DFT results

Compound; Symmetry; Case; Method; Remark; Surface energy σ [J m-2]
epsilon1-Cu3Ge (1 0 0) surface; Pmmn, No. 59; 4.2 Å film; WC; doubtful: it includes the strain energy of another functional's geometry; 1.17